[HSEsol] BaZnSb2Te5 (Cmcm) (remark: the crystal is unstable): energy given off on taking up O2 = 9.08 eV per molecule
[DFT (r2SCAN)] HgS3Te (R3c) (remark: the crystal is unstable): energy given off on taking up O2 = 3.76 eV per molecule
[DFT (r2SCAN)] cadmium thioindate (CdIn2S4) (Fd-3m): energy given off on taking up O2 = 3.84 eV per molecule, mass that the first step takes up as O2 = 40.8 %
[r2SCAN+rVV10] beta-InSe (P63/mmc): energy given off on taking up O2 = 5.63 eV per molecule, mass that the first step takes up as O2 = 4.1 %
[DFT (r2SCAN)] Cu3SSe3Ta (R3m): energy given off on taking up O2 = 5.78 eV per molecule, mass that the first step takes up as O2 = 3.1 %
[r2SCAN+rVV10] MnP-type ruthenium monophosphide: energy given off on taking up O2 = 5.19 eV per molecule, mass that the first step takes up as O2 = 10.1 %
[HSEsol] Ba2Sb2Te5 (P212121) (remark: the crystal is unstable): energy given off on taking up O2 = 5.54 eV per molecule
[DFT (r2SCAN)] perovskite SrIrO3 (Pnma) (remark: the crystal is unstable): energy given off on taking up O2 = 4.23 eV per molecule
[r2SCAN+rVV10] strontium selenogallate (SrGa2Se4) (I422) (remark: the crystal is unstable): energy given off on taking up O2 = 4.68 eV per molecule
[r2SCAN+rVV10] Cu2Se (P4212) (remark: the crystal is unstable): energy given off on taking up O2 = 3.92 eV per molecule
[DFT (r2SCAN)] zinc titanium nitride (ZnTiN2) (I-42d): energy given off on taking up O2 = 6.07 eV per molecule, mass that the first step takes up as O2 = 34.0 %
[r2SCAN+rVV10] CuIn2LiTe5Zn (P1) (remark: the crystal is unstable): energy given off on taking up O2 = 5.15 eV per molecule
[r2SCAN+rVV10] As2Li2Mg (P4/mbm) (remark: the crystal is unstable): energy given off on taking up O2 = 10.84 eV per molecule
[r2SCAN+rVV10] KInSe2 (I4/mcm): energy given off on taking up O2 = 3.67 eV per molecule, mass that the first step takes up as O2 = 7.7 %
[DFT (r2SCAN)] CdTiN2 (Pna21) (remark: the crystal is unstable): energy given off on taking up O2 = 6.49 eV per molecule
[r2SCAN+rVV10] γ-gallium monoselenide: energy given off on taking up O2 = 6.38 eV per molecule, mass that the first step takes up as O2 = 5.4 %
[HSEsol] BaSb2Te4 (R-3m) (remark: the crystal is unstable): energy given off on taking up O2 = 6.68 eV per molecule
[DFT (r2SCAN)] I-Cu2WS4 (I-42m) (remark: the crystal is unstable): energy given off on taking up O2 = 4.39 eV per molecule
[hybrid DFT (HSE06)] CdAs2 (I4122): energy given off on taking up O2 = 4.09 eV per molecule, mass that the first step takes up as O2 = 24.4 %
[r2SCAN+rVV10] Ga2SSe2 (Cc): energy given off on taking up O2 = 4.86 eV per molecule, mass that the first step takes up as O2 = 9.7 %
[r2SCAN+rVV10] MoSeS (P-3m1) (remark: the crystal is unstable): energy given off on taking up O2 = 4.30 eV per molecule
[DFT (r2SCAN)] delafossite CuO2Y (R-3m), species: O2, start: crystal (remark: the crystal is unstable): energy given off on taking up O2 = 3.42 eV per molecule
[DFT (r2SCAN)] Hg2S4Se (C2) (remark: the crystal is unstable): energy given off on taking up O2 = 3.64 eV per molecule
[DFT (r2SCAN)] HgS3Se (P31) (remark: the crystal is unstable): energy given off on taking up O2 = 3.25 eV per molecule